First-principles data

Within optB88-vdW//rev-vdW-DF2, Ni(111) with adsorbed SiCl3CH3 (remark: the same calculation in rev-vdW-DF2 missed its lab check on binding energies) is found to have a Gibbs adsorption energy within the harmonic approximation at 200 °C and 10 Pa of 0.59 eV, a Gibbs adsorption energy within the harmonic approximation at 300 °C and 10 Pa of 0.83 eV and a Gibbs adsorption energy within the harmonic approximation at 400 °C and 10 Pa of 1.06 eV.

Mo(110) with adsorbed CF4 was studied in optB88-vdW//rev-vdW-DF2 (remark: the same calculation in rev-vdW-DF2 missed its lab check on binding energies), where its Gibbs adsorption energy within the harmonic approximation at 200 °C and 10 Pa equals 0.85 eV, its Gibbs adsorption energy within the harmonic approximation at 300 °C and 10 Pa equals 1.05 eV and its Gibbs adsorption energy within the harmonic approximation at 400 °C and 10 Pa equals 1.25 eV.

Within optB88-vdW//rev-vdW-DF2, TiCpCl3 adsorbed on Si-terminated C54-TiSi2(111) (remark: the same calculation in rev-vdW-DF2 missed its lab check on binding energies) is found to have a Gibbs adsorption energy within the harmonic approximation at 200 °C and 10 Pa of 0.59 eV, a Gibbs adsorption energy within the harmonic approximation at 300 °C and 10 Pa of 0.85 eV and a Gibbs adsorption energy within the harmonic approximation at 400 °C and 10 Pa of 1.11 eV.

Within r2SCAN+rVV10//rev-vdW-DF2, adsorbed AlH2(acac) on the ruthenium (0001) surface (acac: acetylacetonate) (remark: the same calculation in rev-vdW-DF2 missed its lab check on binding energies) is found to have a Gibbs adsorption energy within the harmonic approximation at 200 °C and 10 Pa of -2.63 eV, a Gibbs adsorption energy within the harmonic approximation at 300 °C and 10 Pa of -2.34 eV and a Gibbs adsorption energy within the harmonic approximation at 400 °C and 10 Pa of -2.06 eV.

Within RPBE//rev-vdW-DF2, RhF4/RhSi(011) (MnP-type, Si-terminated, axes b < a < c) (remark: the same calculation in rev-vdW-DF2 missed its lab check on binding energies) is found to have a Gibbs adsorption energy within the harmonic approximation at 200 °C and 10 Pa of -3.18 eV, a Gibbs adsorption energy within the harmonic approximation at 300 °C and 10 Pa of -2.90 eV and a Gibbs adsorption energy within the harmonic approximation at 400 °C and 10 Pa of -2.62 eV.

F adatom on Si-terminated tetragonal MoSi2(112) was studied in rev-vdW-DF2 (remark: this method missed its lab check on binding energies), where its Gibbs adsorption energy within the harmonic approximation at 200 °C and 10 Pa equals -4.59 eV, its Gibbs adsorption energy within the harmonic approximation at 300 °C and 10 Pa equals -4.38 eV and its Gibbs adsorption energy within the harmonic approximation at 400 °C and 10 Pa equals -4.18 eV.

Within optB88-vdW//rev-vdW-DF2, CO on the mixed nickel/silicon-terminated NiSi (111) surface (remark: the same calculation in rev-vdW-DF2 missed its lab check on binding energies) is found to have a Gibbs adsorption energy within the harmonic approximation at 200 °C and 10 Pa of 0.19 eV, a Gibbs adsorption energy within the harmonic approximation at 300 °C and 10 Pa of 0.42 eV and a Gibbs adsorption energy within the harmonic approximation at 400 °C and 10 Pa of 0.65 eV.

Al(N(CH3)2)I2 adsorbed on Al-terminated θ-CuAl2(001) was studied in r2SCAN+rVV10//rev-vdW-DF2 (remark: the same calculation in rev-vdW-DF2 missed its lab check on binding energies), where its Gibbs adsorption energy within the harmonic approximation at 200 °C and 10 Pa equals -1.07 eV, its Gibbs adsorption energy within the harmonic approximation at 300 °C and 10 Pa equals -0.77 eV and its Gibbs adsorption energy within the harmonic approximation at 400 °C and 10 Pa equals -0.47 eV.

PF3 on the mixed aluminum/rhodium-terminated RhAl (110) surface was studied in rev-vdW-DF2 (remark: this method missed its lab check on binding energies), where its Gibbs adsorption energy within the harmonic approximation at 200 °C and 10 Pa equals -0.47 eV, its Gibbs adsorption energy within the harmonic approximation at 300 °C and 10 Pa equals -0.22 eV and its Gibbs adsorption energy within the harmonic approximation at 400 °C and 10 Pa equals 0.03 eV.

Within optB88-vdW//rev-vdW-DF2, the TiBr4/TiSi(210) adsorption system (Si-terminated surface, crystal axes chosen so that b < c < a) (remark: the same calculation in rev-vdW-DF2 missed its lab check on binding energies) is found to have a Gibbs adsorption energy within the harmonic approximation at 200 °C and 10 Pa of -1.13 eV, a Gibbs adsorption energy within the harmonic approximation at 300 °C and 10 Pa of -0.86 eV and a Gibbs adsorption energy within the harmonic approximation at 400 °C and 10 Pa of -0.59 eV.

atomic I adsorbed on Si-terminated ZrSi2(021) (axes c < a < b) was studied in optB88-vdW//rev-vdW-DF2 (remark: the same calculation in rev-vdW-DF2 missed its lab check on binding energies), where its Gibbs adsorption energy within the harmonic approximation at 200 °C and 10 Pa equals -1.98 eV, its Gibbs adsorption energy within the harmonic approximation at 300 °C and 10 Pa equals -1.77 eV and its Gibbs adsorption energy within the harmonic approximation at 400 °C and 10 Pa equals -1.57 eV.

the SiBr2I2/HfSi(210) adsorption system (Si-terminated surface, crystal axes chosen so that b < c < a) was studied in RPBE//rev-vdW-DF2 (remark: the same calculation in rev-vdW-DF2 missed its lab check on binding energies; an adsorbate has partly split; some starts fell apart, so it may be short-lived), where its Gibbs adsorption energy within the harmonic approximation at 200 °C and 10 Pa equals 0.02 eV, its Gibbs adsorption energy within the harmonic approximation at 300 °C and 10 Pa equals 0.28 eV and its Gibbs adsorption energy within the harmonic approximation at 400 °C and 10 Pa equals 0.54 eV.

Cl_ad on the Al/Co-terminated (110) facet of CoAl was studied in r2SCAN+rVV10//rev-vdW-DF2 (remark: the same calculation in rev-vdW-DF2 missed its lab check on binding energies; the slab's lower magnetic state isn't used), where its Gibbs adsorption energy within the harmonic approximation at 200 °C and 10 Pa equals -2.98 eV, its Gibbs adsorption energy within the harmonic approximation at 300 °C and 10 Pa equals -2.77 eV and its Gibbs adsorption energy within the harmonic approximation at 400 °C and 10 Pa equals -2.56 eV.

atomic I adsorbed on Cu(111) was studied in r2SCAN+rVV10//rev-vdW-DF2 (remark: the same calculation in rev-vdW-DF2 missed its lab check on binding energies), where its Gibbs adsorption energy within the harmonic approximation at 200 °C and 10 Pa equals -2.14 eV, its Gibbs adsorption energy within the harmonic approximation at 300 °C and 10 Pa equals -1.94 eV and its Gibbs adsorption energy within the harmonic approximation at 400 °C and 10 Pa equals -1.74 eV.

surface-bound NO on silicon-terminated Mo3Si(110) was studied in r2SCAN+rVV10//rev-vdW-DF2 (remark: the same calculation in rev-vdW-DF2 missed its lab check on binding energies), where its Gibbs adsorption energy within the harmonic approximation at 200 °C and 10 Pa equals -0.98 eV, its Gibbs adsorption energy within the harmonic approximation at 300 °C and 10 Pa equals -0.74 eV and its Gibbs adsorption energy within the harmonic approximation at 400 °C and 10 Pa equals -0.51 eV.

Within r2SCAN+rVV10//rev-vdW-DF2, surface-bound Ta(CH3O)5 on silicon-terminated TaSi2(10-12) (remark: the same calculation in rev-vdW-DF2 missed its lab check on binding energies) is found to have a Gibbs adsorption energy within the harmonic approximation at 200 °C and 10 Pa of -0.29 eV, a Gibbs adsorption energy within the harmonic approximation at 300 °C and 10 Pa of 0.07 eV and a Gibbs adsorption energy within the harmonic approximation at 400 °C and 10 Pa of 0.42 eV.

Within RPBE//rev-vdW-DF2, W(110) with adsorbed WI3 (remark: the same calculation in rev-vdW-DF2 missed its lab check on binding energies; a bond is so stretched that an adsorbate may be little more than its pieces; some starts fell apart, so it may be short-lived) is found to have a Gibbs adsorption energy within the harmonic approximation at 200 °C and 10 Pa of -4.06 eV, a Gibbs adsorption energy within the harmonic approximation at 300 °C and 10 Pa of -3.76 eV and a Gibbs adsorption energy within the harmonic approximation at 400 °C and 10 Pa of -3.46 eV.

Within optB88-vdW//rev-vdW-DF2, CH3CH(CH3)NCHCHNC(CH2)CH3 adsorbed on Al/Ni-terminated NiAl(110) (remark: the same calculation in rev-vdW-DF2 missed its lab check on binding energies) is found to have a Gibbs adsorption energy within the harmonic approximation at 200 °C and 10 Pa of -0.81 eV, a Gibbs adsorption energy within the harmonic approximation at 300 °C and 10 Pa of -0.47 eV and a Gibbs adsorption energy within the harmonic approximation at 400 °C and 10 Pa of -0.13 eV.

Within optB88-vdW//rev-vdW-DF2, Al(C2H5)2Cl on the γ-TiAl(110) surface terminated by Al (remark: the same calculation in rev-vdW-DF2 missed its lab check on binding energies; some starts fell apart, so it may be short-lived) is found to have a Gibbs adsorption energy within the harmonic approximation at 200 °C and 10 Pa of -0.08 eV, a Gibbs adsorption energy within the harmonic approximation at 300 °C and 10 Pa of 0.21 eV and a Gibbs adsorption energy within the harmonic approximation at 400 °C and 10 Pa of 0.50 eV.

CH3NH2 adsorbed on Rh(111) was studied in rev-vdW-DF2 (remark: this method missed its lab check on binding energies), where its Gibbs adsorption energy within the harmonic approximation at 200 °C and 10 Pa equals -0.09 eV, its Gibbs adsorption energy within the harmonic approximation at 300 °C and 10 Pa equals 0.15 eV and its Gibbs adsorption energy within the harmonic approximation at 400 °C and 10 Pa equals 0.40 eV.

Ir(111) with adsorbed SiCl2 was studied in rev-vdW-DF2 (remark: this method missed its lab check on binding energies), where its Gibbs adsorption energy within the harmonic approximation at 200 °C and 10 Pa equals -2.19 eV, its Gibbs adsorption energy within the harmonic approximation at 300 °C and 10 Pa equals -1.93 eV and its Gibbs adsorption energy within the harmonic approximation at 400 °C and 10 Pa equals -1.67 eV.

Within optB88-vdW//rev-vdW-DF2, CH3CH2CH3 on the mixed nitrogen/titanium-terminated TiN (100) surface (remark: the same calculation in rev-vdW-DF2 missed its lab check on binding energies) is found to have a Gibbs adsorption energy within the harmonic approximation at 200 °C and 10 Pa of 0.66 eV, a Gibbs adsorption energy within the harmonic approximation at 300 °C and 10 Pa of 0.87 eV and a Gibbs adsorption energy within the harmonic approximation at 400 °C and 10 Pa of 1.09 eV.

Al(CH3CH(CH2)CH3)F2/RuAl(100) (Al-terminated) was studied in optB88-vdW//rev-vdW-DF2 (remark: the same calculation in rev-vdW-DF2 missed its lab check on binding energies), where its Gibbs adsorption energy within the harmonic approximation at 200 °C and 10 Pa equals -1.27 eV, its Gibbs adsorption energy within the harmonic approximation at 300 °C and 10 Pa equals -0.98 eV and its Gibbs adsorption energy within the harmonic approximation at 400 °C and 10 Pa equals -0.69 eV.

surface-bound AlH(CH3)Cl on aluminum-terminated Al3Ti(110) was studied in optB88-vdW//rev-vdW-DF2 (remark: the same calculation in rev-vdW-DF2 missed its lab check on binding energies; some starts fell apart, so it may be short-lived), where its Gibbs adsorption energy within the harmonic approximation at 200 °C and 10 Pa equals -0.42 eV, its Gibbs adsorption energy within the harmonic approximation at 300 °C and 10 Pa equals -0.15 eV and its Gibbs adsorption energy within the harmonic approximation at 400 °C and 10 Pa equals 0.12 eV.